Simulation summary

isolated slab with 6 metal-atom layers built from bulk ferroelectric Pca21 ZrO₂ in the (100) orientation, polar axis c, 1×2 cell, bare, doped with 1 Si for Zr per 51 Å² cell, dopants in the second cation layer by PBEsol on r2SCAN+rVV10 geometries (remark: the same calculation in r2SCAN+rVV10 missed its lab check; includes the doped film's leaving its phase; includes the doped film's leaving its phase with the dopants in the middle) => Si segregation energy relative to the slab centre (negative if favourable) 0.007 eV per Si
the gas-phase dissociative ionization e⁻ + Zn(dmae)2 → Zn(dmae) + dmae⁺ (rearranged) + 2 e⁻, dmae: 2-dimethylaminoethoxo by PBE0-D3(BJ)//ωB97X-D3(BJ) (remark: not checked against measurements) => Eth (thermochemical, 0 K) 9.03 eV
gas-phase silylation Ru(CH3)Cp(CO)2 + Si2H6 → Ru(SiH3)Cp(CO)2 + SiH3CH3 by PBE0-D3(BJ)//ωB97X-D3(BJ) (remark: not checked against measurements; part of the path wasn't followed, so the barrier may be higher) => activation enthalpy at 298 K relative to the separated reactants on the singlet surface 134.5 kJ mol⁻¹
hafnium-doped wurtzite AlN (12.5% of the cation sites) with 4.17% compensating cation vacancies, zero stress, one Al₄₀Hf₆N₄₈ SQS supercell, best unconstrained minimum-energy path found for switching 48 f.u. by r2SCAN+rVV10 (remark: not checked against measurements) => transition-state energy for polarization switching, relative to the initial polar state 69.6 meV per formula unit
CH₂F₂ adsorbed on the clean anatase TiO₂(101) surface, non-dissociative adsorption, θ = 0.86 nm⁻² by r2SCAN+rVV10 => shortest F-Ti bond length between adsorbate and surface 2.30 angstrom, largest C-F bond length change, adsorbed minus free molecule 0.052 angstrom, largest C-H bond length change, adsorbed minus free molecule -0.004 angstrom
H2O/2OH defect from one additional water molecule in amorphous In-Ga-Zn-O (cation composition 1:1:2), charge 0, as two hydroxyls, with O bonded to Ga at 1.87 Å, Zn at 2.03 Å, and O bonded to Zn at 2.04 Å, Zn at 2.19 Å, In at 2.19 Å by r2SCAN (remark: a learned potential made the glass) => harmonic wavenumber of the highest localised defect vibration (host immobilised) 3412 cm^-1, average Bader charge of those O atoms -1.29 e
IrSi (Pnma), interstitial N, most stable site, N next to 1 Si and 3 Ir, N taken from N2 gas by r2SCAN+rVV10 on rescaled r2SCAN geometries (remark: not checked against measurements) => dissolution energy neglecting zero-point vibrations 1.67 eV, E_sol incl. r2SCAN ZPE 1.71 eV
MoO₂Cl₂* + SiH₃* → MoO₂Cl* + SiH₃Cl* step on the (110) surface of Mo₅Si₃ with Si termination by r2SCAN+rVV10//rev-vdW-DF2 (remark: this method puts whole depositions too far uphill) => ΔrE for separately adsorbed species 0.08 eV
dititanium nitride (P4₂/mnm, no. 136), interstitial lithium (Liᵢ) diffusion by r2SCAN => magnetic moment of Li at the transition state 0.0 μB, V_rel (saddle point) 7.0 Å³, minimum Li-N distance at the transition state 2.05 angstrom, minimum Li-Ti distance at the transition state 2.10 angstrom
reaction Al(CH3)3* → Al(CH3)2* + CH3* on Al-terminated θ-CuAl2(001) precovered with 1.6 dmap per nm², 1.83 nm² cell, dmap: 1-dimethylamino-2-propoxide by optB88-vdW//rev-vdW-DF2 (remark: the same calculation in rev-vdW-DF2 missed its lab check on clean surfaces' barriers; the layer rearranges into a higher form than its reference, and a lower one may exist; the clean surface's cell may differ in width) => change in apparent activation energy relative to the clean surface, both measured from the gas phase 0.07 eV
polar Pca2₁ Hf₀.₇₅Zr₀.₂₅O₂ containing Sr on 6.25% of cation sites together with compensating O-site vacancies on 3.12% of O sites, at zero stress, single quasirandom Hf₂₃Zr₇Sr₂O₆₂ supercell without domain walls, tensor axes: 1 long axis, 3 along P (P = 0 in fluorite) by LDA (remark: not checked against measurements) => stiffness matrix element C11 379 GPa, stiffness matrix element C22 358 GPa, stiffness matrix element C33 357 GPa, stiffness matrix element C23 122 GPa, stiffness matrix element C13 128 GPa, stiffness matrix element C12 154 GPa
SiH2(NEt2)2 adsorbed on chlorinated monoclinic HfO2(-111), with 2.3 terminal Cl and 6.9 bridging Cl per nm², non-dissociative adsorption, θ = 0.57 nm⁻² by rev-vdW-DF2//r2SCAN+rVV10 (remark: not checked against measurements) => adsorption energy, defined as E(adsorbate/surface) − E(surface) − E(free adsorbate) -0.60 eV
ScAu (Pm-3m), r2SCAN structure by HSE06 + Boltzmann transport with a constant mean free path (remark: not checked against measurements; the lattice has imaginary phonons at 295 K in one or more functionals) => orbital contribution to the transverse MR ratio (3-axis avg., B·λ = 100 T·nm) 0.86 %, orbital contribution to the transverse MR ratio (3-axis avg., B·λ = 1000 T·nm) 18 %, longitudinal Lorentz-force magnetoresistance Δρ/ρ0 (three-axis mean, B × mean free path = 100 T nm) 0.18 %, longitudinal Lorentz-force magnetoresistance Δρ/ρ0 (three-axis mean, B × mean free path = 1000 T nm) 3.6 %
bond-breaking step that turns adsorbed Ti(NH₃) into adsorbed Ti(NH₂) plus hydrogen adatom on N/Ti-terminated TiN(100) by rev-vdW-DF2 (remark: this method puts whole depositions too far uphill) => ΔrE for separately adsorbed species -0.34 eV
the reaction Si2H6* → 2 SiH3* on Si-terminated PtSi(011) (axes b < a < c) by harmonic transition-state theory on RPBE//rev-vdW-DF2 => log10 of the reverse rate coefficient in s⁻¹ per surface site at 300 °C, for unit coverages of the reacting species -6.8, log10 of the reaction probability per incident gas molecule at 300 °C -11.3
amorphous HfO2 between Ti3AlC(001) electrodes, O atom (bonded to 4 Hf at 2.01 to 2.48 Å; 4.2 Å into the amorphous HfO2 from the electrode's outer plane) in a stack by LAK ΔSCF on r2SCAN geometries (remark: atoms' shifts narrowly missed their lab check; one small model of the interface; the stack's own moments are left out; the shift's zero is unsure by a few tenths of an eV) => O 1s binding energy shift relative to the average in amorphous HfO₂ at 3 to 5.5 Å from the metal 0.17 eV